Simulation summary

We ran DD-PBE0 on trigonal magnesium mercury zinc selenide (Mg2HgZnSe4) (P3m1) and found that its calculated direct band gap is 1.643 eV.
When hexagonal cobalt carbodiimide (CoCN2) (P6_3/mmc) (-1% biaxial strain in the (0001) plane) is calculated with PBEsol, the DOS near EF (about ±0.2 eV) is 0.355 states/eV per atom, the E_strain is 1.250 meV atom⁻¹ and the direction-averaged in-plane stress σip (positive for tension) is -2.377 GPa.